Computed values

Task: estimate the r2SCAN meta-GGA result for BaFe2GeSe6 (No. 145).
Answer: ΔE_f -0.79 eV/atom

Task: estimate the r2SCAN meta-GGA result for Ag2AlPd (No. 4).
Answer: magnetic moment 0.00 μ_B/atom

Q: What does r²SCAN+rVV10 give for BMg3NO3 (No. 160) (spin-unpolarized)?
A: The ΔE_f is -2.27 eV/atom.

Q: What does r²SCAN+U+rVV10 give for CoO6SnW (No. 163)?
A: The V/N is 11.4 Å3/atom.

Task: estimate the r2SCAN meta-GGA result for Pt3SiY2 (No. 7).
Answer: magnetic moment 0.00 μ_B/atom

Q: What does r²SCAN+DMFT at 600 K with a fixed double counting, paramagnetic give for Cu2FeGe4Sr4Zn (No. 156) (double counting: fixed, kelvin: 600)?
A: The calculated paramagnetic-phase band gap from dynamical mean-field theory is 0.0 eV, the largest dynamically screened local magnetic moment along a single axis in the paramagnetic phase (DMFT) is 2.36 μB and the largest equal-time local moment along one axis in DMFT is 2.56 μB.

Task: estimate the r2SCAN meta-GGA result for AlTi2V (No. 225).
Answer: largest local moment 1.95 μB, μ_0M_s 0.32 T, abs((N_↑ − N_↓)/(N_↑ + N_↓)) at E_F 30 % and energetic preference for ferromagnetism over the lowest-lying alternative ordering 146 meV per magnetic atom

Task: estimate the r²SCAN+rVV10 result for AlGe5Bi2 (C2/m).
Answer: calculated VBM–CBM gap 0.00 eV

As measured, FeSi2 (P4/mmm) has a formation enthalpy of -77.8 kJ/mol, or -0.269 eV/atom (tetragonal).
Q: What does r2SCAN meta-GGA give for FeSi2 (No. 123)?
A: The ΔE_f is -0.21 eV/atom.

Q: What does r²SCAN+U give for MnFe3F12 (C2/c)?
A: The maximal altermagnetic spin-splitting energy is 0.02 eV, the average altermagnetic spin splitting is 0.006 eV and the energy of the lowest non-altermagnetic order relative to the lowest altermagnetic order is 7.8 meV per magnetic atom.

Task: estimate the r2SCAN meta-GGA result for As4BaHg2Mn4Sr2 (No. 139).
Answer: ΔE_f -0.83 eV/atom

Q: What does r2SCAN meta-GGA give for Ge5Zr (No. 63) (spin-unpolarized)?
A: The crystal density is 6.07 g/cc, the atomization energy per atom is 4.35 eV/atom and the density of states at the Fermi energy is 0.197 per eV per atom.

Task: estimate the r2SCAN meta-GGA result for Ba3MoTc2O9 (P63/mmc).
Answer: shear modulus G 74 GPa and Young's modulus E 189 GPa

Q: What does r2SCAN meta-GGA give for Rb6MgSi8 (Pa-3)?
A: The V/N is 37.2 Å3/atom.

Task: estimate the HSE06 fit to orders, Monte Carlo result for Fe2AlVO6 (R3) (transition: Curie).
Answer: T_C from J_ij fitted to HSE06 energies of spin configurations 333 K

Task: estimate the r2SCAN meta-GGA result for Ga2Mg2O5 (No. 12).
Answer: magnetic moment 0.00 μ_B/atom